First-principles data

Crystal, Case, Functional, Remark, Result
gas-phase reaction SiCl3(CH2CH2CH3) + SiH(NH2)3 → SiHCl2(CH2CH2CH3) + SiCl(NH2)3, second reactant: a molecular model of a hydride on nitride; surface modeled: silicon nitride, CCSD(T)//ωB97X-D3(BJ), not checked against measurements, reaction enthalpy at 298 K -17.5 kJ/mol
"2-atom Al cluster on Ru(0001), with a full layer of H in fcc hollows", unreacted on the surface, r²SCAN+rVV10, this method missed its lab check; rests on an intact structure that is metastable against reacting with the surface, energy of the heaped or upright form less the flat-lying form 1.74 eV
amorphous HfO2 with 6.7 OH per nm², "reaction OH* + AcOH → OAc* + H2O (AcOH = acetic acid), 1.19 nm² cell", rev-vdW-DF2//r²SCAN+rVV10, not checked against measurements; one patch of a glass that a learned potential made, reaction energy (from the separated reactants to the adsorbed products) -0.96 eV; reaction energy (from the separated reactants to the separated products) -0.55 eV; desorption energy of the gaseous product 0.41 eV
the reaction HI* → H* + I* on Al/Sc-terminated Al3Sc(111), -, RPBE//rev-vdW-DF2, not checked against measurements, reaction energy (each species adsorbed separately) -1.68 eV
gas-phase ligand exchange Ru(Me-amd)2(CO)2 + Al(CH3)3 → Ru(Me-amd)(CH3)(CO)2 + Al(Me-amd)(CH3)2, "Me-amd: N,N'-dimethylacetamidinate", r²SCAN-D4//ωB97X-D3(BJ), not checked against measurements, "transition-state enthalpy at 298 K (relative to the separated reactants, singlet path, step 1 of 2) -28.5 kJ/mol"
clean CoSi2(111) surface with Si–Co–Si trilayer termination, "O atom (bonded to C, and to Si of the surface) of intact adsorbed acetic acid, at a coverage of 0.91/nm²", r²SCAN+rVV10, "at best metastable, as a reacted form is lower", bond length O-C 1.26 Å; bond length O-Si (to the surface) 1.81 Å; height above the adsorbate-free surface's top heavy atom 1.7 Å
CH4* → CH3* + H* on Si-terminated TiSi(210) (b < c < a), -, rev-vdW-DF2, -, C-H distance in the transition state (breaking bond) 1.69 Å; magnitude of the transition state's imaginary frequency (rigid slab) 951 cm-1; net Bader charge on the adsorbate in the transition state -0.57 e; zero-point correction to the forward barrier -0.17 eV
Si (silicon), "Ir interstitial defect, charge 0, spin 1/2, about Cs symmetry, nucleus: Si with 1 Ir at 2.33 Å and 4 Si at 2.33 to 2.60 Å, with the most spin", PBEsol on HSE06 geometries, -, net spin on the atom (in its Voronoi cell) 0.130 electrons